Simulation summary

| formula | space group | method | r2SCAN E$_{g}$ w/ SOC [eV] |
|---|---|---|---|
| Ba$_{2}$CaO$_{6}$U | C2/m | r2SCAN+SOC | 2.15 |
| CsLi2Br3 | Pbcn | r2SCAN+SOC | 5.18 |